Computed values

- SnGeSSe [Pmn2_1]: DFT-r2SCAN (remark: doubtful: it includes the strain energy of another functional's geometry) formation energy -0.35 eV atom⁻¹
- Au2Si [Fm-3m]: optB88-vdW (remark: doubtful: it includes the strain energy of another functional's geometry) formation energy 0.08 eV atom⁻¹
- CsBaCO3F [P-6m2]: DFT-HSE06 formation energy -2.51 eV atom⁻¹
- ScNi4Ga [Cmmm]: SevenNet-0 (machine-learned potential) formation energy -0.45 eV atom⁻¹
- TaNi [P4/mmm]: rMS-RPBEl formation energy -0.16 eV atom⁻¹
- Al2C [P63/mmc]: r2SCAN+SOC formation energy -0.11 eV atom⁻¹
- Ni2AuIn2 [P3m1]: DFT (LDA) formation energy -0.12 eV atom⁻¹
- Ta5W [C2/m]: DFT-HSE06 formation energy -0.04 eV atom⁻¹
- Ti10PbSi [C2/m]: DFT-HSE06 formation energy -0.15 eV atom⁻¹
- TiW2Ga [P4/mmm]: PET-OMat-S (machine-learned potential) formation energy -0.03 eV atom⁻¹
- MnCuSe2 [P-4m2]: r2SCAN+rVV10 formation energy -0.51 eV atom⁻¹
- TaWRu [Amm2]: DFT-r2SCAN formation energy -0.08 eV atom⁻¹